Calculated properties

Crystal  Symmetry  Case  Method  Remark  Result
Sc2Ir5B4  Fmmm  neutral Ir vacancy (site 2 of 3), 33-atom cell, from the pure elements  HSE06  doubtful: it includes the strain energy of another functional's geometry  E_form 3.24 eV
Hf2La2O5Se2 (101)  I4/mmm, no. 139  8.0 Å thick layer  N12  -  E_vac − E_VBM 3.87 eV
SnNi2U2 (100)  P4/mbm, no. 127  10.0 Å thick layer  LDA  -  DOS near E_F (about ±0.2 eV) 1.973 states/eV per atom; spin polarisation of the electronic states near the Fermi level 38.03 %; maximum local spin moment 1.073 μB
ordered In0.4Ga0.2Al0.4N  I-4m2, no. 119  -  BEEF-vdW  -  calculated largest E_g near the Fermi energy 1.091 eV; calculated E_LUMO − E_HOMO 1.091 eV
Nb4Ta2C3N3  P-3m1, no. 164  neutral C self-interstitial, 48-atom simulation cell, with respect to the elemental phases  HSE06  doubtful: it includes the strain energy of another functional's geometry  E_form 4.41 eV
ZrAgAl  P63/mmc  -  EAM (force field)  doubtful: it relaxed to a cell whose proportions differ from the given one's by over 8%  lowest zone-center optical phonon frequency (negative if imaginary) 25.81 cm^-1
cuprous aluminum tetrabromide  C2, no. 5  -  evGW0@r2SCAN  -  median photon energy of the optical transitions 10.12 eV
CoFeZr4  I422, no. 97  Hf on the Zr site, 1 in every 16 substituted  r2SCAN+SOC  doubtful: it includes the strain energy of another functional's geometry  substitution energy E_sub -0.07 eV
Sn2Zn2Sr (010)  P21/m, no. 11  9.0 Å thick layer  r2SCAN+SOC  -  surface energy γ 0.64 J m⁻²
Al3Mn4Ta (110)  P4/mmm, no. 123  6.3 Å thick layer  r2SCAN  -  maximum local spin moment 3.765 μB
CuNi6Ru  P4/mmm, no. 123  neutral Cu-on-Ru antisite, 32-atom simulation cell, with respect to the elemental phases  vdW-DF2  doubtful: it includes the strain energy of another functional's geometry  E_form -0.67 eV
ordered CoGa0.8Al0.2 (101)  P4/mmm, no. 123  11.1 Å thick layer  HSE06  doubtful  electron work function 4.23 eV